YNiP₂ (I4̄m2) by DFT (r2SCAN) -> bulk modulus B0 128 GPa
ordered Cd₀.₅Zn₀.₅Te (I4̄2d) by r²SCAN+rVV10 -> bulk modulus B0 47 GPa
SrZrPd₂ (P4/mmm) by DFT (r2SCAN) -> bulk modulus B0 78 GPa
Ti₂RuS₄ (C2/m) by DFT (r2SCAN) -> bulk modulus B0 118 GPa
Sr₂TmRuO₆ (P2₁/c) by DFT (r2SCAN) -> bulk modulus B0 157 GPa
ScHfSnC (P6̄m2) by DFT (r2SCAN) -> bulk modulus B0 122 GPa
Sc4RhZnGa2 (R-3m) by DFT (r2SCAN) -> bulk modulus B0 98 GPa
SrRhGeSi2 (I4mm) by DFT (r2SCAN) -> bulk modulus B0 99 GPa
Zr₂NiGe₂ (C2/m) by DFT (r2SCAN) -> bulk modulus B0 151 GPa
LiGe₃P₃ (Pmc2₁) by DFT (r2SCAN) -> bulk modulus B0 38 GPa
ZrSnO₄ (C2/c) by DFT (r2SCAN) -> bulk modulus B0 203 GPa
Sc₆Ni₁₆Ga₇ (Fm3̄m) by DFT (r2SCAN) -> bulk modulus B0 146 GPa